Computed values

compound; space group; theory; result
BiAsN; Cm; r²SCAN+rVV10 and r²SCAN; "elastic modulus c44 4.3 GPa; elastic modulus c55 1.5 GPa; elastic modulus c66 20.7 GPa; elastic modulus c15 -0.5 GPa; elastic modulus c25 0.2 GPa; elastic modulus c35 0.3 GPa"
Zr2Pd2GaBi; I-42d; DFT (r2SCAN); "elastic modulus c11 179 GPa; elastic modulus c12 95.2 GPa; elastic modulus c13 93.2 GPa; elastic modulus c33 178 GPa; elastic modulus c44 62.1 GPa; elastic modulus c66 62.3 GPa"
CuGaTeSe; Cc; r²SCAN+rVV10 and r²SCAN; elastic modulus c46 -0.8 GPa
O5 V2; #9; DFT (r2SCAN); "elastic modulus c44 12.6 GPa; elastic modulus c55 39.1 GPa; elastic modulus c66 44.6 GPa; elastic modulus c15 -41.3 GPa; elastic modulus c25 -0.7 GPa; elastic modulus c35 -28.5 GPa"
RbOH; Cmc21; DFT (r2SCAN); "elastic modulus c44 15.5 GPa; elastic modulus c55 21.2 GPa; elastic modulus c66 6.1 GPa"
La1 Rh1 Te1; #216; r²SCAN+rVV10 and r²SCAN; "elastic modulus c11 177 GPa; elastic modulus c12 57.0 GPa; elastic modulus c44 24.2 GPa"
monoclinic Bi₄Ti₃O₁₂; -; DFT (r2SCAN); elastic modulus c46 3.8 GPa
Cu2 Ga1 In1 Te4; #82; r²SCAN+rVV10 and r²SCAN; "elastic modulus c11 75.4 GPa; elastic modulus c12 44.7 GPa; elastic modulus c13 44.6 GPa; elastic modulus c33 75.3 GPa; elastic modulus c44 33.0 GPa; elastic modulus c66 33.5 GPa"
La1 O6 Y3; #5; DFT (r2SCAN); "elastic modulus c11 217 GPa; elastic modulus c12 107 GPa; elastic modulus c13 91.1 GPa; elastic modulus c22 203 GPa; elastic modulus c23 108 GPa; elastic modulus c33 218 GPa"
HoAgSe2; P212121; DFT (r2SCAN); "elastic modulus c11 82.0 GPa; elastic modulus c12 39.1 GPa; elastic modulus c13 45.2 GPa; elastic modulus c22 83.7 GPa; elastic modulus c23 48.7 GPa; elastic modulus c33 101 GPa"
Cu1 Ga1 Mn1 S3; #8; r²SCAN and HSE06; "elastic modulus c11 127 GPa; elastic modulus c12 43.8 GPa; elastic modulus c13 59.5 GPa; elastic modulus c22 117 GPa; elastic modulus c23 57.1 GPa; elastic modulus c33 114 GPa"
Be2 Mg1 S3; #9; DFT (r2SCAN); "elastic modulus c11 150 GPa; elastic modulus c12 57.9 GPa; elastic modulus c13 40.0 GPa; elastic modulus c22 152 GPa; elastic modulus c23 46.5 GPa; elastic modulus c33 147 GPa"